Calculated properties

formula  space group  system  functional  remark  surface energy [J m-2]
cubic Mo₆Ni₁₆As₇ (100)  Fm-3m  no spin  DFT (r2SCAN)  -  1.70
hexagonal V₂W₄B₂C₅ (10-12)  P-6m2  -  DFT (r2SCAN)  -  3.29
monoclinic Li₂Hf₆Os₅Cu₂Sb₆ (111)  C2  -  DFT (r2SCAN)  may be polar  1.59
triclinic In₂Ga₃AlAs₆ (10-4)  P1  -  r²SCAN+rVV10  -  0.81
Ta3Co4Be7B  Fm-3m  (210) surface, no spin  DFT (r2SCAN)  -  3.08
tetragonal MgMo₂Si₂ (221)  P4/mbm  -  DFT (r2SCAN)  -  2.20
orthorhombic BaLaAg₁₀ (011)  Pmmm  -  DFT (r2SCAN)  -  0.80
orthorhombic TiGeSi (150)  Cmcm  -  DFT (r2SCAN)  -  1.32
triclinic BeGeSi₂₉N₄₀ (001)  P1  -  DFT (r2SCAN)  may be polar  2.61
orthorhombic Dy₂O₃ (100)  Pnma  -  DFT (r2SCAN)  -  0.96
Li4CaMg2Si2N6  C2/m  (001) surface  DFT (r2SCAN)  -  1.15
orthorhombic HgZnBeTe₃ (100)  Pmn2₁  -  r²SCAN+rVV10  -  0.35
tetragonal MgHg₂ZnSe₄ (101)  I-4  -  r²SCAN+rVV10  -  0.54
monoclinic NiPtGeSi (11-1)  P2₁/m  no spin  DFT (r2SCAN)  -  1.29
NaInSi2O6  C2/c  (11-1) surface  DFT (r2SCAN)  -  0.94
Sr2Cu3NbO6  P63/mcm  (11-20) surface  DFT (r2SCAN)  -  0.71
orthorhombic RbInO₂ (001)  Pbca  another cut  DFT (r2SCAN)  -  0.86
Mg17Zn5Ga2Se24  Pm  (100) surface  DFT (r2SCAN)  -  0.56
orthorhombic CsIn₃Br₆ (112)  Pnnm  -  r²SCAN+rVV10  -  0.23
tetragonal TiV₂Tc₂ (116)  I4/mmm  -  DFT (r2SCAN)  -  3.13
Cd2PCl  I-42d  (102) surface  DFT (r2SCAN)  -  0.42
Ba2InSb2F  P212121  (012) surface  r²SCAN+rVV10  -  0.62
rhombohedral Sr₂HgO₃ (10-14)  R-3m  -  r²SCAN+rVV10  -  0.60
cubic HfGe₅₃ (111)  F-43m  -  DFT (r2SCAN)  may be polar  1.07